First-principles data

* CuO(101) slab (P4_2/mmc), 7.5 Å thick film: PET-OMat-S (machine-learned potential) surface energy 0.67 J/m²
* Fe3Co2 (Fmmm), (010) surface, 7.9 Å film: DFT-PBEsol work function 4.97 eV
* C15 HfMo2, neutral hafnium vacancy (V_Hf), supercell of 24 atoms: DFT-PBEsol density of states within about 0.4 eV of the Fermi level 0.770 states/eV per atom
* beta-CuI (P6_3mc), neutral iodine self-interstitial (I_i), 36-atom host supercell, I-rich regime: PBE+D3(BJ) (remark: doubtful: it includes the strain energy of another functional's geometry) formation energy 2.09 eV
* ScAlN2(11-20) slab (R-3m), 6.1 Å thick film: DFT-PBEsol surface energy 2.66 J/m²
* NaBiF4 (R-3m), (11-20) surface, 6.2 Å film: PBE0@PBE theoretical band gap 5.98 eV
* MoAl12(001) slab (Im-3), 11.3 Å thick film: DFT-r2SCAN (remark: doubtful: it includes the strain energy of another functional's geometry) surface energy 1.27 J/m²
* InGaZnO4 (R3m), (11-20) surface, 8.3 Å film: TPSS theoretical band gap 1.54 eV; vs lab value: bulk InGaZnO4 (R-3m): band gap 3.5 eV (single crystal)